Computed values

Calculations on a Cl atom (bonded to Al) of intact adsorbed AlMe2Cl on SiO2(101) (α-cristobalite, OSiMe3: 2.4 nm⁻², OH: 2.4 nm⁻²) (adsorbate coverage of 0.61 per nm²) with HSE06 ΔSCF on r²SCAN+rVV10 geometries (remark: not checked against measurements; one of several forms of this termination) yield a core-level Cl 2p3/2 binding-energy shift (relative to Cl bonded to Al in gaseous AlMe2Cl) of -2.14 eV.
Calculations on a Cl atom (bonded to 3 W of the surface; one of 2 alike) of reacted WCl5 (split into Cl3W (on W) and 2 × Cl (on W)) on bare (110)-oriented tungsten surface (adsorbate coverage of 0.88 per nm²) with PBEsol ΔSCF on r²SCAN+rVV10 geometries (remark: not checked against measurements; other products may be lower) yield a core-level Cl 2p3/2 binding-energy shift (relative to Cl bonded to H in gaseous HCl, after adding the adsorbate-free surface's work function) of -2.91 eV.